Simulation summary

Formula; Case; Functional; Remark; Result
non-crystalline SiO2 with 4.1 surface OH groups per square nanometer; "reaction [C4H10O3P]* + Mo(CO)6 → [C4H10O3P]Mo(CO)5* + CO at a full inhibitor layer of butylphosphonic acid (bound by BuPO3H2 + OH* → PC4H10O3* + H2O; 3.4 per nm²), A = 1.45 nm² per cell"; r2SCAN+rVV10; "not checked against measurements; an unconfirmed saddle; one patch of a glass that a learned potential made; the slab has a lower form"; "ΔE‡ relative to the separated reactants 0.65 eV; ETS − EIS, with the adsorbed state as initial state (IS) 1.47 eV"
a-Si3N4 surface bearing 4.3 NH2 groups and 4.3 NH groups per nm²; "reaction Mo(CO)6 → Mo(CO)5* + CO at a full inhibitor layer of CF3COOH (bound by CF3COOH + NH2* → C2O2F3* + NH3; 3.4 per nm²), less one molecule per cell,, A = 1.16 nm² per cell"; HSE06-D3(BJ)//r2SCAN+rVV10; "not checked against measurements; its edge-sharing tetrahedra may be unusually reactive; one patch of a glass that a learned potential made; the slab has a lower form"; "ΔE‡ relative to the separated reactants 0.81 eV; ETS − EIS, with the adsorbed state as initial state (IS) 1.48 eV; ΔETS, inhibited minus uninhibited surface, each at its best site 0.32 eV; reaction energy from the separated reactants to the adsorbed products 0.10 eV; reaction energy to the fully separated products, referenced to the separated reactants 0.22 eV"
bare Ru(0001); "reaction Hf(MeCp)2Me(OMe) → Hf(MeCp)2(OMe)* + Me* (Hf(MeCp)2Me(OMe) = methoxo(methyl)bis(methylcyclopentadienyl)hafnium) at a full inhibitor layer of butanethiol (bound by BuSH → C4H9S* + ½ H2; 5.7 per nm²), less one molecule per cell,, 1.57 nm² cell"; r2SCAN+rVV10; "not checked against measurements; from a constrained structure, not a true saddle"; "ΔE‡ relative to the separated reactants 1.67 eV; ETS − EIS, with the adsorbed state as initial state (IS) 2.44 eV; ΔETS, inhibited minus uninhibited surface, each at its best site 3.38 eV"
amorphous Al2O3 with 7.2 OH per nm²; "reaction [C5HF6O2]* + Mo(CO)6 → [C5HF6O2]Mo(CO)5* + CO at a full inhibitor layer of hexafluoroacetylacetone (enol) (bound by Hhfac + OH* → C5HO2F6* + H2O; 2.7 per nm²), 1.11 nm² cell"; optB88-vdW//r2SCAN+rVV10; "not checked against measurements; from a constrained structure, not a true saddle; one patch of a glass that a learned potential made; the slab has a lower form"; "ΔE‡ relative to the separated reactants 1.23 eV; ETS − EIS, with the adsorbed state as initial state (IS) 1.92 eV"